formula  space group  system  method  remark  result
Sc₁₀Ga₃Sb₃  #189  neutral Sc-on-Sb antisite, 32-atom supercell  HSE06  -  density of states within about 0.4 eV of the Fermi energy 0.578 states/eV per atom
Nb₃Te₄  #176  Se-for-Te substitution (6-fold site), 1 out of 16  optB88-vdW  -  density of states within about 0.4 eV of the Fermi energy 0.453 states/eV per atom
CoSe₂  #227  -  v2-sregTM  -  density of states within about 0.4 eV of the Fermi energy 0.621 states/eV per atom
TiMoPd  #129  -  r2SCAN+SOC  -  density of states within about 0.4 eV of the Fermi energy 0.642 states/eV per atom
Au₄In₃Sb  #139  Al-for-In substitution (site 1 of 2), 1 out of 12  HSE06  doubtful  density of states within about 0.4 eV of the Fermi energy 0.283 states/eV per atom
Cs₂ZnF₅  #123  neutral interstitial H atom, 32-atom supercell  r2SCAN  doubtful: the average over energy may be far from the value at the Fermi level itself, and can even change the other way  density of states within about 0.4 eV of the Fermi energy 0.468 states/eV per atom
tetragonal Cr₂B  -  Mo-for-Cr substitution, 1 out of 16  PBEsol  -  density of states within about 0.4 eV of the Fermi energy 0.821 states/eV per atom
D019 MoCo3  P63/mmc  Sb substituting for Mo, 1 in 6  r2SCAN+rVV10  -  density of states within about 0.4 eV of the Fermi energy 0.765 states/eV per atom; spin polarization near the Fermi level -14.05 %; M_tot per cell 10.66 μ_B; highest spin moment of any atom 0.825 μ_B
Ca₃PtGa₃Sn₂  #157  Bi-for-Sn substitution, 1 out of 6  HSE06  -  density of states within about 0.4 eV of the Fermi energy 0.236 states/eV per atom
Sc₂RhIn₈  #123  neutral In vacancy (site 3 of 3), 33-atom supercell  HSE06  -  density of states within about 0.4 eV of the Fermi energy 0.330 states/eV per atom
Cu₂GeS₃  #44  Pb-for-Ge substitution, 1 out of 5  r2SCAN  -  density of states within about 0.4 eV of the Fermi energy 0.277 states/eV per atom
Y₃Al₄Ge₂  #157  -  PBEsol  -  density of states within about 0.4 eV of the Fermi energy 0.409 states/eV per atom
Nb₂RhCo₂  #127  neutral Nb-on-Rh antisite, 30-atom supercell  HSE06  -  density of states within about 0.4 eV of the Fermi energy 0.447 states/eV per atom
LaYZnAl  #216  neutral Al-on-Y antisite, 32-atom supercell  LDA  -  density of states within about 0.4 eV of the Fermi energy 0.737 states/eV per atom
ZrTiTe4  P2/m  neutral Zr-on-Ti antisite, 24-atom cell  HSE06+D3(BJ)  -  density of states within about 0.4 eV of the Fermi energy 0.242 states/eV per atom
ScMnFe2C  P4/mmm  Si substituting for C, 1 in 8  HSE06  -  density of states within about 0.4 eV of the Fermi energy 0.320 states/eV per atom; spin polarization near the Fermi level -30.31 %; M_tot per cell 36.82 μ_B; highest spin moment of any atom 3.657 μ_B